crystal, symmetry, case, method, E_surf [J/m^2]
hexagonal Li3Zn2Sn4 intermetallic, "P63/mmc, #194", (10-10) surface, r2SCAN, 0.78
tetragonal MnIn intermetallic, "P4/mmm, #123", (101) surface, r2SCAN, 0.72
orthorhombic Ba2GaPSe2 (013) surface, "Pnma, #62", -, r2SCAN, 0.40
monoclinic B2CoCrO6 (101) surface, "P2/c, #13", -, r²SCAN+U, 1.52
hexagonal Rh3Sn2Bi intermetallic, "P-62m, #189", (10-10) surface, r2SCAN, 1.25
Nb3Mo4, R-3m, (21-37) surface, r2SCAN, 3.02
tetragonal VSbO4 (vanadium antimonate), "I41/amd, #141", (101) surface, r²SCAN+rVV10, 0.22
tetragonal Ba2CsFGeO4 (112) surface, "I4/mcm, #140", -, r2SCAN, 0.60
cubic TlTe (thallium monotelluride), "Fm-3m, #225", (111) surface, r2SCAN, 0.25
Pd3Zn2, Cmmm, (010) surface, r2SCAN, 1.46
hexagonal LiHg2 intermetallic, "P6222, #180", (11-24) surface, r2SCAN, 0.46
MgSi2P2Cl2, R3m, (0001) surface, r²SCAN+rVV10, 0.11